First-principles data

compound & symmetry & system & method & remark & result \\
\hline
ZnSnF4 & P1 & - & r²SCAN & - & high-frequency edge of the phonon DOS 536 cm^-1; frequency of the uppermost LO branch as q → 0 529 cm^-1; average phonon wavenumber 224 cm^-1; T_D derived from the average phonon frequency 430 K; maximum phonon gap 0 cm^-1; vibrational energy at 0 K 41.7 meV/atom \\
monoclinic Cs2Ag2ThSe4 & #12 & - & r2SCAN+rVV10 & - & r.m.s. amplitude of vibration of thorium parallel to the a axis at 298 K 0.093 angstrom; root-mean-square displacement of thorium atoms along b at 298 K 0.084 angstrom; root-mean-square displacement of thorium along the c axis at 298 K 0.099 angstrom; r.m.s. amplitude of vibration of selenium parallel to the a axis at 298 K 0.108 angstrom; root-mean-square displacement of selenium atoms along b at 298 K 0.109 angstrom; root-mean-square displacement of selenium along the c axis at 298 K 0.113 angstrom \\
Mg2Si2As3P & C2 & - & HSE06 with spin–orbit coupling & - & number density of carriers of each sign without doping at 900 K 5.1e+14 cm⁻³ \\
orthorhombic Pr2SiO4Te & - & T = 600 K & r²SCAN & - & median mean free path (MFP) of heat-conducting phonons 7.9 nm; v_median of heat-carrying phonons 2.1 km/s; median τ_ph (heat carriers) 3.5 ps \\
chalcopyrite GaAs0.5P0.5 & - & - & r²SCAN & - & VBM shift per unit temperature at 300 K excluding lattice expansion 0.13 meV/K; shift of the valence band top due to zero-point vibrations in a fixed cell 25 meV; VB edge energy shift ΔE_v at 300 K excluding lattice expansion 50 meV \\
orthorhombic Ba3Sc(CO3)F7 & #63 & mobile holes (h⁺) & HSE06 with spin–orbit coupling & The holes are so heavy that they may hop rather than move in bands, which the calculation assumes & Seebeck coefficient (1e+18 cm⁻³ doping, 600 K) 796 μV/K; Seebeck coefficient (1e+19 cm⁻³ doping, 600 K) 597 μV/K; Seebeck coefficient (1e+20 cm⁻³ doping, 600 K) 398 μV/K; Seebeck coefficient (1e+21 cm⁻³ doping, 600 K) 195 μV/K \\
trigonal Mo3Te4Se2 & #156 & - & r2SCAN and r2SCAN+rVV10 & - & static dielectric constant 15 \\
AuCrSe4 & P2/m & at 600 K & r²SCAN & - & percentage ratio of third-order to harmonic forces under classical thermal sampling 25; percent of heat-carrying phonon scattering due to four-phonon processes 10; tunnelling contribution as a percentage of thermal conductivity 1 \\